[ωB97X-D3(BJ)] gas-phase reaction MoH2Cp2 + cyclo[CH2SiH2CH2SiH2] → MoH(CH2SiH2CH2SiH3)Cp2, second reactant: a molecular model of a carbosilane ring of two Si; surface modeled: a low-k organosilicate: distance between the Mo and H atoms of the reacting bond in the first reactant = 1.67 Å, Mayer bond order of the first reactant's reacting molybdenum–hydrogen bond = 0.84, Hirshfeld charge of Mo in the first reactant = 0.35 e, r(Si-C) for the reacting bond of reactant 2 = 1.89 Å, MBO(Si–C) for the reacting bond in the second reactant = 1.03, Hirshfeld charge of the reacting Si atom in the second reactant = 0.34 e
[ωB97X-D3(BJ)] transition state of the gas-phase reaction MoH2Cp2 + Si(OH)(CH3)(OSiH3)2 → MoH(OSi(CH3)(OSiH3)2)Cp2 + H2, singlet path; second reactant: a molecular model of a silanol beside a methyl; surface modeled: a low-k organosilicate: breaking molybdenum–hydrogen bond distance = 2.33 Å, MBO(Mo–H) for the breaking bond = 0.24, breaking hydrogen–oxygen bond distance = 1.73 Å, MBO(H–O) for the breaking bond = 0.03, incipient Mo–O bond distance = 2.73 Å, Mayer bond order of the developing molybdenum–oxygen bond = 0.17
[ωB97X-D3(BJ)] transition state of the gas-phase insertion MoH2(EtCp)2 + SiH2 → MoH(EtCp)2(SiH3), step 2 of 2 along the singlet reaction coordinate: molybdenum–hydrogen distance for the bond that the reaction cleaves = 2.07 Å, Mayer bond index of the Mo-H bond that the reaction cleaves = 0.27, Mo–Si distance (bond formed in the reaction) = 2.72 Å, molybdenum-silicon bond order from Mayer analysis for the bond that the reaction forms = 0.67, Si–H distance (bond formed in the reaction) = 1.59 Å, silicon-hydrogen bond order from Mayer analysis for the bond that the reaction forms = 0.70